GaCl(OH₂) + Cl⁻ channel of DEA to gaseous GaCl₂(OH₂); B2GP-PLYP-D3(BJ)//ωB97X-D3(BJ) (remark: not checked against measurements); thermochemical threshold at 0 K -1.22 eV
interstitial K in amorphous Na₂Si₂O₅, net charge +1, mean of per-cell minimum-energy sites; DFT-r2SCAN (remark: this method missed its lab check; a learned potential made the glass); nearest-neighbour distance from K 2.67 angstrom
beta-Si₃N₄ (space group P6₃/m, No. 176), O incorporated on the N sublattice paired with C incorporated on the Si sublattice (O_{N}–C_{Si}), charge +1, on the N site with 3 Si at 1.73 Å, atom: O with 2 Si at 1.64 to 1.65 Å, part of the defect; r2SCAN ΔSCF (remark: such values missed their lab check); O 1s XPS chemical shift vs. O on the N site (q = +1) -2.01 eV; initial-state O 1s binding-energy shift with respect to the O_N defect with charge +1 -2.33 eV; final-state contribution to the O 1s core-level shift relative to O on the N site in charge state +1 0.32 eV
Ir(MeCp) adsorbed on Ir(111) precovered with 5.0 O per nm², 1.61 nm² surface supercell; optB88-vdW//rev-vdW-DF2 (remark: the same calculation in rev-vdW-DF2 missed its lab check on clean surfaces; the clean surface's cell may differ in width); change in E_ads with respect to the pristine surface (positive = less strongly bound) 0.07 eV
displacement of one H₂O from [Zn(H₂O)₆]²⁺(aq) by HO₂⁻(aq) to form [Zn(HO₂)(H₂O)₅]⁺(aq), ligand, in any protonation state: peroxide; PBE0-D3(BJ)/SMD//B3LYP-D4 with no outer waters (remark: the same calculation in ωB97M-V/SMD missed its lab check; the method's mean absolute error on like measurements is 8.8 log units); log10 K_assoc at T = 25 °C 9.9
H₂O on the bare TaC(100) surface, adsorbed without dissociation, 0.78/nm²; rev-vdW-DF2; shortest bond from adsorbate O to surface Ta 2.36 angstrom
Ti (space group P6₃/mmc, No. 194), slip by 1/3[2-1-10] on (0001); PBEsol on r2SCAN geometries (remark: not checked against measurements); unstable stacking fault energy γ_usf with relaxation only normal to the slip plane 480 mJ/m²
Mo₃Si (space group Pm-3n, No. 223), off-center O on Mo's site; RPBE + defect scattering theory (remark: not checked against measurements); residual resistivity increase per at.% of defects, dilute limit 24.2 μΩ cm per at.%